With HSE06 ΔSCF on r²SCAN+rVV10 geometries, we obtain for a Si atom (bonded to 2 H and 2 I) of intact adsorbed SiH2I2 on clean (0001) surface of β-Si₃N₄ (areal coverage of 0.67 per square nanometer) (remark: its lab check passed, but had no case like this; the surface is metastable, as it has a lower form; at best metastable, as a reacted form is lower) a Si 2p3/2 binding energy (referenced to the vacuum level of the adsorbate-free surface, calibrated to one measured line) of 108.00 eV and a silicon 2p3/2 core-electron binding energy shift (ΔCEBE) from the same level in the substrate of 1.19 eV.

Calculations on a near-interface Ga-O bond (regular, non-defective) in the Al₂O₃/In₀.₅Ga₀.₅As(110) stack (0.0 Å into the amorphous Al2O3 from interface 1, the upper (110) face of In0.5Ga0.5As against Al2O3, total charge 0, reaction: Ga-O + H2 → Ga-H + H-O) with HISS (remark: one path at one site in one model; not checked against measurements) yield an energy of the initial state with respect to the neutral site plus free H₂ of 0.31 eV, an E_TS relative to neutral site + H₂(g) of 0.94 eV and a final-state energy relative to the isolated neutral site and gas-phase H₂ of 0.51 eV.

With LAK on r²SCAN geometries, we obtain for an In atom (bonded to 6 O at 2.10 to 2.31 Å) in amorphous oxide with a metal composition of In:Ga:Zn = 3:1:1 (quenched sample no. 8, free of defects) (remark: such values missed their lab check, which had only other elements; a learned potential made the glass) a ¹¹⁵In quadrupolar coupling constant C_Q of -239 MHz.

Calculations on an O atom (of a hydroxyl; neighbours Zn at 2.05 Å (which has 4 O), In at 2.13 Å (6 O), In at 2.26 Å (5 O); H at 0.983 Å; 0.98 Å from the defect) at interstitial H (charge -1; as a hydroxyl; nearest metals In at 2.4 Å, In at 2.5 Å, Zn at 2.6 Å, In at 2.7 Å and In at 2.8 Å) in amorphous In-Zn oxide (In:Zn = 2:1) with HSE06 on r²SCAN geometries (remark: such values missed their lab check; a learned potential made the glass; it may ionize in a larger cell; metals trap two of the electrons, and in HSE06 such forms are almost never as stable as charge +1; includes a lasting rearrangement of the glass) yield a C_Q (e²qQ/h) of ¹⁷O of -4.85 MHz and a η_Q of 0.17.

With CCSD(T)//ωB97X-D3(BJ), we obtain for the gas-phase oxidative addition IrCp + H2O → IrHCp(OH) (remark: the same calculation in ωB97M-V missed its lab check on activation energies; strong spin-orbit coupling is left out; its basis overbinds saddles with such heavy atoms, so the barrier is probably too low) an activation enthalpy at 298 K relative to the separated reactants on the singlet surface of -75.2 kJ/mol.

With rev-vdW-DF2, we obtain for an ordered monolayer of the thiol C7H8S (R-SH → RS* + H*, R = benzyl, H* on a surface anion) on (001) face of bare monoclinic WO₃ (grafting density 1.84 molecules/nm², 1 per simulation cell) (remark: this kind of calculation missed its lab check; such tilts were far too large; protons moved, so the layer isn't quite the equation's product) a tail tilt angle θ from the surface normal of 75 degrees.

Calculations on an O atom (bonded to 1 H at 0.96 Å, 1 Zn at 2.04 Å, 1 Hf at 2.16 Å and 1 In at 2.28 Å; bonded to the added H; 1.2 Å into the amorphous In3GaZn2O8 from the interface) at an O vacancy with added NH (charge +2; 0.4 Å into the amorphous In3GaZn2O8 from the interface) in a stack of amorphous In₃GaZn₂O₈ capped with amorphous HfO₂ with HSE06 ΔSCF (remark: atoms' shifts narrowly missed their lab check; one small model of the interface; includes a wider rearrangement of the stack; the passivant doesn't stay bonded at the defect; a lower structure may be missing) yield a core-level shift (CLS) of O 1s from its mean binding energy inside the pristine (defect-free) amorphous In₃GaZn₂O₈ of 1.89 eV.

Calculations on the band of the O-H stretch of OH bonded to Ge (one mode per cell) at the reacting site after the step Ge-O-H* + HfCl4 → Ge-O-HfCl3* + HCl (earlier: GeCl4 binds at O-H and loses Cl as HCl, then H2O replaces the grafted group's Cl with OH, releasing HCl (three times)) on α-cristobalite SiO₂(101) surface with 4.9 single silanol groups per nm² (A_cell = 1.6 nm²) with rev-vdW-DF2 (remark: not checked against measurements; the product may have lower forms) yield a surface-normal component of the infrared intensity per cell of 19 km/mol.

With r²SCAN on HSE06 geometries, we obtain for Pt on Ti's site in rutile TiO2 in P42/mnm (charge +1, spin 1/2, about C1 symmetry, nucleus: O with 1 Pt at 1.97 Å and 2 Ti at 1.97 to 1.99 Å, 3.87 Å from the atom with the most spin) a quadrupolar coupling constant χ of oxygen-17 of -5.17 MHz and a net spin within the atom's Voronoi cell of 0.103 electrons.

Calculations on an O atom (bonded to 3 In and 1 Zn at 2.06 to 2.22 Å) in amorphous In-Ga-Zn oxide (In:Ga:Zn = 4:1:1) (defect-free, quenched sample 5) with r²SCAN with semicore states (remark: such values missed their lab check; a learned potential made the glass) yield a C_Q (e²qQ/h) of ¹⁷O of 2.69 MHz.

With r²SCAN ΔSCF on r²SCAN+rVV10 geometries, we obtain for a surface O atom (bonded to H and 3 Hf; donating an H bond to Cl; 1.1 Å below the adsorbate-free surface's top heavy atom) beside reacted SiMe2Cl2 (split into C2H6ClSi (on Hf and O) and Cl (on Hf)) on (-111)-oriented monoclinic HfO₂ after surface hydroxylation (2.3 × 10¹⁴ terminal and 2.3 × 10¹⁴ bridging OH groups/cm²) (areal coverage of 0.76 per square nanometer) (remark: its lab check passed, but had no case like this; other products may be lower) an O 1s binding energy (referenced to the vacuum level of the adsorbate-free surface, calibrated to one measured line) of 536.89 eV, an oxygen 1s core-electron binding energy shift (ΔCEBE) from the same level in the substrate of 1.69 eV, an initial-state contribution to the O 1s core-level shift relative to the substrate peak of 0.85 eV and a final-state relaxation term in BE(O 1s) − BE(substrate O 1s) of 0.84 eV.

With r²SCAN+rVV10//rev-vdW-DF2, we obtain for SiHCl₂ adsorbed on the CO-precovered Si-terminated CoSi₂(111) surface (3.6 CO/nm²) (lateral cell area: 1.12 nm²) (remark: the same calculation in rev-vdW-DF2 missed its lab check on clean surfaces) an energy of formation from HCl(g), SiH₄(g) and H₂(g) of -2.48 eV and an adsorption energy difference from the bare surface (positive if weaker) of 0.33 eV.

Calculations on the reaction Si-N + CH3OH → Si-OCH3 + H-N of one molecule with one Si-N bond in amorphous SiOCN with 11% H (modelled as Si40O40N18C10H14) (at one 1.74 Å bond picked for a low transition state, with the attacked Si bonded to 1 O and 3 N, and the leaving N to 3 Si at angles of 110° and 115° to the bond, at the transition state) with r²SCAN+rVV10 (remark: the glass is a bond-switching model; the attacked bond doesn't fully break) yield a net Bader charge of the silicon atom under attack of 3.16 e, a partial charge (Bader) on the leaving N of -2.19 e, a QTAIM charge of the molecule's O atom of -1.30 e and a Bader charge on the transferred H atom of 0.57 e.

With PBEsol on HSE06 geometries, we obtain for an O vacancy with added 2 F (charge 0; 0.7 Å into the amorphous Al2O3 from the interface at the Ga face (0001) of GaN; nearest its centre are F at 0.9 Å, F at 1.4 Å and Ga at 1.8 Å) in a stack of Al2O3 on GaN(0001) (remark: atoms' shifts narrowly missed their lab check; one small model of the interface; the glass has partly ordered) a change in initial-state N 1s binding energy caused by the defect at one atom 4.0 Å from its centre of -0.08 eV.

With r²SCAN, we obtain for a defect pair of a Ga vacancy defect and W at the In position in InGaZnO₄ (IGZO) in P2/m (ordered-cation cell, In site, coordination number 6 (O), d_avg = 2.19 Å, M = 0 μB (q = 0), M = 1 μB (q = -1), metastable at q = 0) (remark: the same atoms are lower as another defect; one charge would lose its carrier to a band; from an extrapolated curve; such barriers missed their lab check, and real ones can be far lower) a Marcus-theory energy barrier to electron capture, initial charge 0 of 0.40 eV and a Marcus-theory energy barrier to hole capture, initial charge -1 of 0.35 eV.

With HSE, we obtain for a defect pair of S at the N position and B at the Al position in AlN (aluminum nitride) (energetically preferred configuration in each charge state) (remark: not checked against measurements) a defect level E(+1/-1) − E_v, hydrostatic strain with ΔV/V₀ = -1.5% of 5.166 eV, a defect level E(+1/-1) − E_v, hydrostatic strain with ΔV/V₀ = +1.5% of 5.071 eV, a Fermi level above E_V at which the stable charge state changes between +1 and -1, with -2% biaxial strain in the (001) plane of 5.350 eV, a Fermi level above E_V at which the stable charge state changes between +1 and -1, with +2% biaxial strain in the (001) plane of 4.861 eV, a thermodynamic transition level (+1/-1) relative to the valence band maximum, uniaxial stress along [100] giving -1% strain, energetically preferred orientation of 5.145 eV and a thermodynamic transition level (+1/-1) relative to the valence band maximum, uniaxial stress along [100] giving +1% strain, energetically preferred orientation of 5.062 eV.